According to r2SCAN+rVV10, the reaction (O)2Zr(C5H5)(NMe2)* + H2O → (O)2Zr(C5H5)(OH)* + HNMe2 (co-reactant's ligand exchange; following O-H* + ZrCp(NMe2)3 → O-Zr(C5H5)(NMe2)2* + HNMe2 and then O-H* + O-Zr(C5H5)(NMe2)2* → (O)2Zr(C5H5)(NMe2)* + HNMe2; the grafted Zr is bonded to two O of the surface) on OH-functionalized amorphous SiO2 (4.1 groups/nm²) (lateral cell size 1.45 nm²) (remark: one patch of a glass that a learned potential made; the reference surface relaxed to a lower form) has a new Zr-O bond length in the product of 1.93 Å.
According to r2SCAN+rVV10, the reaction O-Zr(C5H5)(NMe2)2* + OH → O-Zr(C5H5)(NMe2)(OH)* + NMe2 (ligand's substitution by a radical; following O-H* + ZrCp(NMe2)3 → O-Zr(C5H5)(NMe2)2* + HNMe2; the grafted Zr is bonded to two O of the surface) on hydroxylated m-ZrO2(-111) (4.5 bridging OH nm⁻²) (lateral cell area of 1.33 nm²) has a length of the newly formed Zr-O bond in the product of 2.13 Å.